Task: estimate the DFT-r2SCAN result for an O atom (bonded to 3 In and 1 Zn; 3.05 Å from the defect) at an O vacancy holding one H (charge +1; as H on metal; the missing O was bonded to 2 In and 2 Zn; nearest metals Zn at 1.7 Å, Zn at 2.0 Å, In at 2.1 Å, In at 3.0 Å and In at 3.5 Å) in amorphous phase of InGaZnO4 (270 K/ps quench) (remark: such values missed their lab check; a learned potential made the glass).
Answer: ¹⁷O C_Q -2.69 MHz and asymmetry parameter of the nuclear quadrupole interaction 0.51